formula, system, theory, remark, result
amorphous Ga-Zn mixed oxide with a molar Ga-to-Zn ratio of 1:2, "O atom (neighbours Ga at 1.95 Å (which has 3 O), Zn at 1.97 Å (4 O), Zn at 1.99 Å (4 O), Zn at 2.03 Å (3 O); 2.3 Å from the defect) at an O vacancy with one H 2.1 Å away (charge 0; as H on metal; the missing O was bonded to 1 Ga and 3 Zn; the metals nearest to the vacant site are Ga at 1.7 Å, Zn at 2.1 Å, Zn at 2.4 Å, Zn at 2.4 Å and Zn at 3.3 Å)", HSE06 on r2SCAN geometries, not checked against measurements; a learned potential made the glass; it may ionize in a larger cell; this form is never the stable one in HSE06, ¹⁷O isotropic hfcc -105 MHz; smallest-magnitude ¹⁷O A-tensor principal component -95.0 MHz; ¹⁷O hyperfine coupling Ayy (intermediate-magnitude principal value) -95.0 MHz; largest-magnitude principal component of the oxygen-17 hyperfine interaction -124 MHz
clean TiC(100) slab, "etch step CH3F(g) → CH3 (on 1 Ti) + F (on 1 Ti) (CH3F breaking its C-F bond), 1.21 nm² cell", RPBE//r2SCAN+rVV10, not checked against measurements, "reactant adsorption energy before reaction (negative means binding) 0.08 eV; reaction energy ΔEr from the isolated reactants to the product 0.96 eV; energy of reaction ΔEr for the same dissociation to the most energetically favorable product found (referenced to separated reactants, bonding not necessarily as written) -0.79 eV"